Calculated properties

| compound | system | theory | remark | result |
|---|---|---|---|---|
| loss of one H atom from adsorbed CH3C(O)2CHC(CH)O to the Rh(100) surface, leaving CH3C(O)2CHC(C)O* and H* | - | r2SCAN+rVV10//rev-vdW-DF2 | the same calculation in rev-vdW-DF2 missed its lab check | activation barrier relative to the adsorbed reactant 0.65 eV |
| the reaction Ir(acac)2* → Ir(CH3C(O)CHC(CH2)O)(acac)* + H* on Ir(100) | acac: acetylacetonate | rev-vdW-DF2 | this method missed its lab check; the barrier may be far too high, as the path may not begin at the reactant's lowest pose | activation barrier relative to the adsorbed reactant 0.91 eV |
| the reaction SiI4* → SiI3* + I* on Co/Si-terminated CoSi2(110) | - | r2SCAN+rVV10//rev-vdW-DF2 | the same calculation in rev-vdW-DF2 missed its lab check | activation barrier relative to the adsorbed reactant 0.14 eV; transition-state energy relative to the gas-phase reactant -1.17 eV |
| dissociation of adsorbed OH into adsorbed H and O on Hf/N-terminated HfN(100) | - | optB88-vdW//rev-vdW-DF2 | the same calculation in rev-vdW-DF2 missed its lab check; the barrier may be too low, as DFT didn't follow the whole path | activation barrier relative to the adsorbed reactant 1.49 eV |
| reaction cyclo[CCCH2CCHCHCHCH]* → CH2CCHCHCHCHCC* on Al/Cu-terminated θ-CuAl2(101) | - | optB88-vdW//rev-vdW-DF2 | the same calculation in rev-vdW-DF2 missed its lab check | activation barrier relative to the adsorbed reactant 1.08 eV |
| the reaction CH3C(CH2)NH2* → CH2C(CH2)NH2* + H* on Ni/Si-terminated NiSi(010) (axes b < a < c) | - | optB88-vdW//rev-vdW-DF2 | the same calculation in rev-vdW-DF2 missed its lab check; a much lower path may exist | activation barrier relative to the adsorbed reactant 1.52 eV; transition-state energy relative to the gas-phase reactant -0.85 eV |
| *AlHF → *AlH + *F on NiAl(100) (Al-terminated) | - | RPBE//rev-vdW-DF2 | - | activation barrier relative to the adsorbed reactant 0.66 eV |
| AlH3(N(CH3)3)* → AlH3* + N(CH3)3* on Mo(110) precovered with 5.3 Br per nm² | slab cell with a surface area of 1.12 nm² | RPBE//rev-vdW-DF2 | the layer rearranges into a higher form than its reference, and a lower one may exist; it may split as it lands; only an estimate, as no saddle converged | activation barrier relative to the adsorbed reactant 1.28 eV |
| the reaction CCHCHC(O)CCHCHC* → CCHCHCCO* + CHCHC* on Pt(111) | - | rev-vdW-DF2 | this method missed its lab check | activation barrier relative to the adsorbed reactant 1.22 eV |
| (CH3)2NNH2(a) → N(CH3)2(a) + NH2(a) on Ru(0001) precovered with 2.9 × 10¹⁴ CH2CHCH2/cm² | slab cell with a surface area of 1.02 nm² | rev-vdW-DF2 | this method missed its lab check on clean surfaces' barriers | activation barrier relative to the adsorbed reactant 0.42 eV; change in transition-state energy from the clean surface, with both energies relative to the gas 0.79 eV |
| *CH3CH(CH3)NH2 → *CH3CH(CH3)NH + *H on Ni2Al3(10-11) (Al-terminated) | - | r2SCAN+rVV10//rev-vdW-DF2 | the same calculation in rev-vdW-DF2 missed its lab check | activation barrier relative to the adsorbed reactant 0.93 eV; transition-state energy relative to the gas-phase reactant -0.52 eV |
| reaction AlH2(MeCp)* → AlH2* + (MeCp)* on Al-terminated D023-ZrAl3(110) | - | r2SCAN+rVV10//rev-vdW-DF2 | the same calculation in rev-vdW-DF2 missed its lab check | activation barrier relative to the adsorbed reactant 0.68 eV; transition-state energy relative to the gas-phase reactant -2.07 eV |